First-principles data

Within binary-encounter-Bethe (BEB) theory on Hartree-Fock orbitals with an ωB97M-V threshold, gaseous TiF4(CO) (name: carbonyltetrafluorotitanium) (remark: not checked against measurements; its ionization threshold is unsure; Hartree-Fock's electronic state may differ from DFT's) is found to have a total electron-impact ionization cross section at 15 eV of 0.0345 Å², a total electron-impact ionization cross section at 20 eV of 0.580 Å², a total electron-impact ionization cross section at 30 eV of 3.29 Å², a total electron-impact ionization cross section at 50 eV of 6.36 Å², a total electron-impact ionization cross section at 70 eV of 7.78 Å² and a total electron-impact ionization cross section at 100 eV of 8.55 Å². Within binary-encounter-Bethe (BEB) theory on Hartree-Fock orbitals with an ωB97M-V threshold, gaseous SnF2Cl2 (name: dichlorodifluorotin) (remark: not checked against measurements) is found to have a total electron-impact ionization cross section at 15 eV of 0.391 Å², a total electron-impact ionization cross section at 20 eV of 2.35 Å², a total electron-impact ionization cross section at 30 eV of 5.74 Å², a total electron-impact ionization cross section at 50 eV of 8.89 Å², a total electron-impact ionization cross section at 70 eV of 9.84 Å² and a total electron-impact ionization cross section at 100 eV of 9.90 Å². gaseous GeF2Cl2 (name: dichlorodifluorogermane) was studied in binary-encounter-Bethe (BEB) theory on Hartree-Fock orbitals with an ωB97M-V threshold (remark: not checked against measurements), where its total electron-impact ionization cross section at 15 eV equals 0.366 Å², its total electron-impact ionization cross section at 20 eV equals 2.13 Å², its total electron-impact ionization cross section at 30 eV equals 5.35 Å², its total electron-impact ionization cross section at 50 eV equals 8.42 Å², its total electron-impact ionization cross section at 70 eV equals 9.38 Å² and its total electron-impact ionization cross section at 100 eV equals 9.48 Å². gaseous SiF3(OH) (name: trifluoro(hydroxy)silane) was studied in binary-encounter-Bethe (BEB) theory on Hartree-Fock orbitals with an ωB97M-V threshold (remark: not checked against measurements), where its total electron-impact ionization cross section at 15 eV equals 0.0503 Å², its total electron-impact ionization cross section at 20 eV equals 0.485 Å², its total electron-impact ionization cross section at 30 eV equals 2.44 Å², its total electron-impact ionization cross section at 50 eV equals 4.74 Å², its total electron-impact ionization cross section at 70 eV equals 5.79 Å² and its total electron-impact ionization cross section at 100 eV equals 6.31 Å². gaseous PbCl4 (name: lead tetrachloride) was studied in binary-encounter-Bethe (BEB) theory on Hartree-Fock orbitals with an ωB97M-V threshold (remark: not checked against measurements; too low, as an outer core shell is left out), where its total electron-impact ionization cross section at 15 eV equals 1.48 Å², its total electron-impact ionization cross section at 20 eV equals 5.45 Å², its total electron-impact ionization cross section at 30 eV equals 10.6 Å², its total electron-impact ionization cross section at 50 eV equals 14.6 Å², its total electron-impact ionization cross section at 70 eV equals 15.2 Å² and its total electron-impact ionization cross section at 100 eV equals 14.6 Å². Within binary-encounter-Bethe (BEB) theory on Hartree-Fock orbitals with an ωB97M-V threshold, gaseous HfF3(OH) (name: trifluoro(hydroxo)hafnium) (remark: not checked against measurements; Hartree-Fock's electronic state may differ from DFT's) is found to have a total electron-impact ionization cross section at 15 eV of 0.203 Å², a total electron-impact ionization cross section at 20 eV of 1.10 Å², a total electron-impact ionization cross section at 30 eV of 3.51 Å², a total electron-impact ionization cross section at 50 eV of 6.06 Å², a total electron-impact ionization cross section at 70 eV of 7.24 Å² and a total electron-impact ionization cross section at 100 eV of 7.80 Å². gaseous MoH2F4 (name: tetrafluorodihydridomolybdenum) was studied in binary-encounter-Bethe (BEB) theory on Hartree-Fock orbitals with an ωB97M-V threshold (remark: not checked against measurements; Hartree-Fock's electronic state may differ from DFT's), where its total electron-impact ionization cross section at 15 eV equals 0.172 Å², its total electron-impact ionization cross section at 20 eV equals 0.838 Å², its total electron-impact ionization cross section at 30 eV equals 3.39 Å², its total electron-impact ionization cross section at 50 eV equals 6.15 Å², its total electron-impact ionization cross section at 70 eV equals 7.37 Å² and its total electron-impact ionization cross section at 100 eV equals 7.98 Å². gaseous TaF4(NCO) (name: tetrafluoro(isocyanato)tantalum) was studied in binary-encounter-Bethe (BEB) theory on Hartree-Fock orbitals with an ωB97M-V threshold (remark: not checked against measurements; Hartree-Fock's electronic state may differ from DFT's), where its total electron-impact ionization cross section at 15 eV equals 0.223 Å², its total electron-impact ionization cross section at 20 eV equals 1.04 Å², its total electron-impact ionization cross section at 30 eV equals 4.26 Å², its total electron-impact ionization cross section at 50 eV equals 7.88 Å², its total electron-impact ionization cross section at 70 eV equals 9.51 Å² and its total electron-impact ionization cross section at 100 eV equals 10.3 Å². gaseous CrO2Cl2 (name: dichlorodioxochromium) was studied in binary-encounter-Bethe (BEB) theory on Hartree-Fock orbitals with an ωB97M-V threshold (remark: not checked against measurements; its ionization threshold is unsure; Hartree-Fock's electronic state may differ from DFT's), where its total electron-impact ionization cross section at 15 eV equals 0.522 Å², its total electron-impact ionization cross section at 20 eV equals 2.64 Å², its total electron-impact ionization cross section at 30 eV equals 6.10 Å², its total electron-impact ionization cross section at 50 eV equals 9.34 Å², its total electron-impact ionization cross section at 70 eV equals 10.3 Å² and its total electron-impact ionization cross section at 100 eV equals 10.4 Å². Within binary-encounter-Bethe (BEB) theory on Hartree-Fock orbitals with an ωB97M-V threshold, gaseous TiF4(NH3) (name: amminetetrafluorotitanium) (remark: not checked against measurements; Hartree-Fock's electronic state may differ from DFT's) is found to have a total electron-impact ionization cross section at 15 eV of 0.121 Å², a total electron-impact ionization cross section at 20 eV of 0.904 Å², a total electron-impact ionization cross section at 30 eV of 3.76 Å², a total electron-impact ionization cross section at 50 eV of 6.88 Å², a total electron-impact ionization cross section at 70 eV of 8.27 Å² and a total electron-impact ionization cross section at 100 eV of 8.96 Å². gaseous AlOCl2 (name: dichlorooxoaluminium) was studied in binary-encounter-Bethe (BEB) theory on Hartree-Fock orbitals with an ωB97M-V threshold (remark: not checked against measurements), where its total electron-impact ionization cross section at 15 eV equals 0.660 Å², its total electron-impact ionization cross section at 20 eV equals 2.92 Å², its total electron-impact ionization cross section at 30 eV equals 6.05 Å², its total electron-impact ionization cross section at 50 eV equals 8.71 Å², its total electron-impact ionization cross section at 70 eV equals 9.31 Å² and its total electron-impact ionization cross section at 100 eV equals 9.10 Å². Within binary-encounter-Bethe (BEB) theory on Hartree-Fock orbitals with an ωB97M-V threshold, gaseous ClF5 (name: chlorine pentafluoride) (remark: not checked against measurements) is found to have a total electron-impact ionization cross section at 15 eV of 0.0657 Å², a total electron-impact ionization cross section at 20 eV of 0.413 Å², a total electron-impact ionization cross section at 30 eV of 2.36 Å², a total electron-impact ionization cross section at 50 eV of 5.02 Å², a total electron-impact ionization cross section at 70 eV of 6.33 Å² and a total electron-impact ionization cross section at 100 eV of 7.07 Å². gaseous ReO2F3 (name: trifluorodioxorhenium) was studied in binary-encounter-Bethe (BEB) theory on Hartree-Fock orbitals with an ωB97M-V threshold (remark: not checked against measurements; Hartree-Fock's electronic state may differ from DFT's), where its total electron-impact ionization cross section at 15 eV equals 0.0598 Å², its total electron-impact ionization cross section at 20 eV equals 0.703 Å², its total electron-impact ionization cross section at 30 eV equals 3.24 Å², its total electron-impact ionization cross section at 50 eV equals 6.21 Å², its total electron-impact ionization cross section at 70 eV equals 7.54 Å² and its total electron-impact ionization cross section at 100 eV equals 8.25 Å². Within binary-encounter-Bethe (BEB) theory on Hartree-Fock orbitals with an ωB97M-V threshold, gaseous ClO3F (name: fluorotrioxochlorine) (remark: not checked against measurements) is found to have a total electron-impact ionization cross section at 15 eV of 0.0763 Å², a total electron-impact ionization cross section at 20 eV of 0.647 Å², a total electron-impact ionization cross section at 30 eV of 2.50 Å², a total electron-impact ionization cross section at 50 eV of 4.82 Å², a total electron-impact ionization cross section at 70 eV of 5.86 Å² and a total electron-impact ionization cross section at 100 eV of 6.37 Å². Within binary-encounter-Bethe (BEB) theory on Hartree-Fock orbitals with an ωB97M-V threshold, gaseous InFCl2 (name: dichlorofluoroindium) (remark: not checked against measurements) is found to have a total electron-impact ionization cross section at 15 eV of 0.751 Å², a total electron-impact ionization cross section at 20 eV of 2.97 Å², a total electron-impact ionization cross section at 30 eV of 6.07 Å², a total electron-impact ionization cross section at 50 eV of 9.02 Å², a total electron-impact ionization cross section at 70 eV of 9.87 Å² and a total electron-impact ionization cross section at 100 eV of 9.90 Å². Within binary-encounter-Bethe (BEB) theory on Hartree-Fock orbitals with an ωB97M-V threshold, gaseous SiMeF3 (name: trifluoro(methyl)silane) (remark: not checked against measurements) is found to have a total electron-impact ionization cross section at 15 eV of 0.120 Å², a total electron-impact ionization cross section at 20 eV of 0.940 Å², a total electron-impact ionization cross section at 30 eV of 3.39 Å², a total electron-impact ionization cross section at 50 eV of 6.02 Å², a total electron-impact ionization cross section at 70 eV of 7.05 Å² and a total electron-impact ionization cross section at 100 eV of 7.43 Å². Within binary-encounter-Bethe (BEB) theory on Hartree-Fock orbitals with an ωB97M-V threshold, gaseous C3F8 (name: octafluoropropane) (remark: not checked against measurements; its ionization threshold is unsure) is found to have a total electron-impact ionization cross section at 15 eV of 0.0596 Å², a total electron-impact ionization cross section at 20 eV of 0.399 Å², a total electron-impact ionization cross section at 30 eV of 3.25 Å², a total electron-impact ionization cross section at 50 eV of 7.43 Å², a total electron-impact ionization cross section at 70 eV of 9.53 Å² and a total electron-impact ionization cross section at 100 eV of 10.8 Å². Within binary-encounter-Bethe (BEB) theory on Hartree-Fock orbitals with an ωB97M-V threshold, gaseous ReO3(OH) (name: hydroxotrioxorhenium) (remark: not checked against measurements; Hartree-Fock's electronic state may differ from DFT's) is found to have a total electron-impact ionization cross section at 15 eV of 0.382 Å², a total electron-impact ionization cross section at 20 eV of 1.74 Å², a total electron-impact ionization cross section at 30 eV of 4.60 Å², a total electron-impact ionization cross section at 50 eV of 7.50 Å², a total electron-impact ionization cross section at 70 eV of 8.60 Å² and a total electron-impact ionization cross section at 100 eV of 9.01 Å². gaseous OF (name: oxygen monofluoride) was studied in binary-encounter-Bethe (BEB) theory on Hartree-Fock orbitals with an ωB97M-V threshold (remark: not checked against measurements), where its total electron-impact ionization cross section at 15 eV equals 0.0382 Å², its total electron-impact ionization cross section at 20 eV equals 0.216 Å², its total electron-impact ionization cross section at 30 eV equals 0.898 Å², its total electron-impact ionization cross section at 50 eV equals 1.77 Å², its total electron-impact ionization cross section at 70 eV equals 2.18 Å² and its total electron-impact ionization cross section at 100 eV equals 2.40 Å². Within binary-encounter-Bethe (BEB) theory on Hartree-Fock orbitals with an ωB97M-V threshold, gaseous SnCl4 (name: tin tetrachloride) (remark: not checked against measurements) is found to have a total electron-impact ionization cross section at 15 eV of 1.37 Å², a total electron-impact ionization cross section at 20 eV of 5.22 Å², a total electron-impact ionization cross section at 30 eV of 10.3 Å², a total electron-impact ionization cross section at 50 eV of 14.3 Å², a total electron-impact ionization cross section at 70 eV of 15.0 Å² and a total electron-impact ionization cross section at 100 eV of 14.3 Å². gaseous POF (name: fluorooxophosphorus) was studied in binary-encounter-Bethe (BEB) theory on Hartree-Fock orbitals with an ωB97M-V threshold (remark: not checked against measurements), where its total electron-impact ionization cross section at 15 eV equals 0.227 Å², its total electron-impact ionization cross section at 20 eV equals 0.975 Å², its total electron-impact ionization cross section at 30 eV equals 2.51 Å², its total electron-impact ionization cross section at 50 eV equals 4.06 Å², its total electron-impact ionization cross section at 70 eV equals 4.63 Å² and its total electron-impact ionization cross section at 100 eV equals 4.80 Å². gaseous SiHFCl2 (name: dichlorofluorosilane) was studied in binary-encounter-Bethe (BEB) theory on Hartree-Fock orbitals with an ωB97M-V threshold (remark: not checked against measurements), where its total electron-impact ionization cross section at 15 eV equals 0.601 Å², its total electron-impact ionization cross section at 20 eV equals 2.62 Å², its total electron-impact ionization cross section at 30 eV equals 5.81 Å², its total electron-impact ionization cross section at 50 eV equals 8.60 Å², its total electron-impact ionization cross section at 70 eV equals 9.30 Å² and its total electron-impact ionization cross section at 100 eV equals 9.17 Å². gaseous TiF2Cl2 (name: dichlorodifluorotitanium) was studied in binary-encounter-Bethe (BEB) theory on Hartree-Fock orbitals with an ωB97M-V threshold (remark: not checked against measurements; Hartree-Fock's electronic state may differ from DFT's), where its total electron-impact ionization cross section at 15 eV equals 0.480 Å², its total electron-impact ionization cross section at 20 eV equals 2.44 Å², its total electron-impact ionization cross section at 30 eV equals 5.77 Å², its total electron-impact ionization cross section at 50 eV equals 8.86 Å², its total electron-impact ionization cross section at 70 eV equals 9.82 Å² and its total electron-impact ionization cross section at 100 eV equals 9.95 Å². Within binary-encounter-Bethe (BEB) theory on Hartree-Fock orbitals with an ωB97M-V threshold, gaseous SiH4 (name: silane) (remark: not checked against measurements) is found to have a total electron-impact ionization cross section at 15 eV of 0.789 Å², a total electron-impact ionization cross section at 20 eV of 2.19 Å², a total electron-impact ionization cross section at 30 eV of 4.03 Å², a total electron-impact ionization cross section at 50 eV of 5.11 Å², a total electron-impact ionization cross section at 70 eV of 5.12 Å² and a total electron-impact ionization cross section at 100 eV of 4.73 Å². Within binary-encounter-Bethe (BEB) theory on Hartree-Fock orbitals with an ωB97M-V threshold, gaseous AsF3 (name: arsenic trifluoride) (remark: not checked against measurements) is found to have a total electron-impact ionization cross section at 15 eV of 0.135 Å², a total electron-impact ionization cross section at 20 eV of 0.602 Å², a total electron-impact ionization cross section at 30 eV of 2.32 Å², a total electron-impact ionization cross section at 50 eV of 4.24 Å², a total electron-impact ionization cross section at 70 eV of 5.07 Å² and a total electron-impact ionization cross section at 100 eV of 5.46 Å². gaseous n-C3F7OCH3 (name: heptafluoropropyl methyl ether) was studied in binary-encounter-Bethe (BEB) theory on Hartree-Fock orbitals with an ωB97M-V threshold (remark: not checked against measurements), where its total electron-impact ionization cross section at 15 eV equals 0.172 Å², its total electron-impact ionization cross section at 20 eV equals 1.13 Å², its total electron-impact ionization cross section at 30 eV equals 5.09 Å², its total electron-impact ionization cross section at 50 eV equals 10.2 Å², its total electron-impact ionization cross section at 70 eV equals 12.6 Å² and its total electron-impact ionization cross section at 100 eV equals 13.8 Å². gaseous WF4Cl2 (name: dichlorotetrafluorotungsten) was studied in binary-encounter-Bethe (BEB) theory on Hartree-Fock orbitals with an ωB97M-V threshold (remark: not checked against measurements; Hartree-Fock's electronic state may differ from DFT's), where its total electron-impact ionization cross section at 15 eV equals 0.583 Å², its total electron-impact ionization cross section at 20 eV equals 2.39 Å², its total electron-impact ionization cross section at 30 eV equals 6.35 Å², its total electron-impact ionization cross section at 50 eV equals 10.4 Å², its total electron-impact ionization cross section at 70 eV equals 11.8 Å² and its total electron-impact ionization cross section at 100 eV equals 12.3 Å². Within binary-encounter-Bethe (BEB) theory on Hartree-Fock orbitals with an ωB97M-V threshold, gaseous SiF3(OCH2CF3) (name: trifluoro(2,2,2-trifluoroethoxy)silane) (remark: not checked against measurements) is found to have a total electron-impact ionization cross section at 15 eV of 0.130 Å², a total electron-impact ionization cross section at 20 eV of 0.854 Å², a total electron-impact ionization cross section at 30 eV of 4.33 Å², a total electron-impact ionization cross section at 50 eV of 8.71 Å², a total electron-impact ionization cross section at 70 eV of 10.7 Å² and a total electron-impact ionization cross section at 100 eV of 11.7 Å². Within binary-encounter-Bethe (BEB) theory on Hartree-Fock orbitals with an ωB97M-V threshold, gaseous BF3(NCMe) (name: (acetonitrile)trifluoroboron) (remark: not checked against measurements; its ionization threshold is unsure) is found to have a total electron-impact ionization cross section at 15 eV of 0.208 Å², a total electron-impact ionization cross section at 20 eV of 1.32 Å², a total electron-impact ionization cross section at 30 eV of 4.48 Å², a total electron-impact ionization cross section at 50 eV of 7.87 Å², a total electron-impact ionization cross section at 70 eV of 9.20 Å² and a total electron-impact ionization cross section at 100 eV of 9.69 Å². Within binary-encounter-Bethe (BEB) theory on Hartree-Fock orbitals with an ωB97M-V threshold, gaseous CF3OCH3 (name: methyl trifluoromethyl ether) (remark: not checked against measurements) is found to have a total electron-impact ionization cross section at 15 eV of 0.167 Å², a total electron-impact ionization cross section at 20 eV of 0.900 Å², a total electron-impact ionization cross section at 30 eV of 3.25 Å², a total electron-impact ionization cross section at 50 eV of 6.10 Å², a total electron-impact ionization cross section at 70 eV of 7.34 Å² and a total electron-impact ionization cross section at 100 eV of 7.90 Å². gaseous CHF2O (name: difluoromethoxy radical) was studied in binary-encounter-Bethe (BEB) theory on Hartree-Fock orbitals with an ωB97M-V threshold (remark: not checked against measurements), where its total electron-impact ionization cross section at 15 eV equals 0.0385 Å², its total electron-impact ionization cross section at 20 eV equals 0.402 Å², its total electron-impact ionization cross section at 30 eV equals 1.80 Å², its total electron-impact ionization cross section at 50 eV equals 3.58 Å², its total electron-impact ionization cross section at 70 eV equals 4.39 Å² and its total electron-impact ionization cross section at 100 eV equals 4.81 Å². Within binary-encounter-Bethe (BEB) theory on Hartree-Fock orbitals with an ωB97M-V threshold, gaseous TiF(OH)3 (name: fluorotrihydroxotitanium) (remark: not checked against measurements; Hartree-Fock's electronic state may differ from DFT's) is found to have a total electron-impact ionization cross section at 15 eV of 0.252 Å², a total electron-impact ionization cross section at 20 eV of 1.66 Å², a total electron-impact ionization cross section at 30 eV of 4.48 Å², a total electron-impact ionization cross section at 50 eV of 7.31 Å², a total electron-impact ionization cross section at 70 eV of 8.45 Å² and a total electron-impact ionization cross section at 100 eV of 8.91 Å².